wurtzite aluminum nitride, H–H complex (H_i–H_i), charge -1, spin 1/2, about C3v symmetry, nucleus: N with 4 Al at 1.88 to 1.90 Å, 2.36 Å from the atom with the most spin, mean of 3 alike by DFT-HSE06 (remark: this charge is never the stable one) => ¹⁴N Fermi contact hyperfine constant 6.46 MHz, ¹⁴N anisotropic hyperfine constant b (A∥ = a + 2b) 2.56 MHz, ¹⁴N nuclear quadrupole coupling constant 0.10 MHz, asymmetry parameter η 0.48, Voronoi spin population of the atom 0.045 electrons, l = 0 projected spin population in the atom's PAW sphere 0.003 electrons
β-silicon nitride, vacancy–Mg complex (V_N–Mg_Si), charge 0, spin 1/2, on the N site with 3 Si at a mean 1.73 Å, about Cs symmetry, nucleus: N with 3 Si at 1.69 to 1.76 Å, 3.76 Å from the atom with the most spin, mean of 2 alike by PBEsol on HSE06 geometries (remark: this charge is never the stable one) => ¹⁴N Fermi contact hyperfine constant 4.75 MHz, ¹⁴N anisotropic hyperfine constant b (A∥ = a + 2b) 1.63 MHz, ¹⁴N nuclear quadrupole coupling constant -2.06 MHz, Voronoi spin population of the atom 0.032 electrons
wurtzite gallium(III) nitride, Ga on the N site, charge +3, spin 1/2, about Cs symmetry, nucleus: N with 4 Ga at 1.93 to 1.96 Å, 2.91 Å from the atom with the most spin, mean of 2 alike by r2SCAN on HSE06 geometries (remark: this charge is never the stable one; in a test radical the isotropic part was over 25% off the all-electron value) => ¹⁴N Fermi contact hyperfine constant 27.9 MHz, ¹⁴N anisotropic hyperfine constant b (A∥ = a + 2b) 5.07 MHz
sinoite (disilicon dinitride oxide), Si vacancy, charge -3, spin 1/2, about C1 symmetry, nucleus: N with 2 Si at 1.63 Å, 3.0 Å from the atom with the most spin by PBEsol on HSE06 geometries => ¹⁴N Fermi contact hyperfine constant 14.0 MHz, ¹⁴N anisotropic hyperfine constant b (A∥ = a + 2b) 2.58 MHz, ¹⁴N nuclear quadrupole coupling constant -1.05 MHz, Voronoi spin population of the atom 0.058 electrons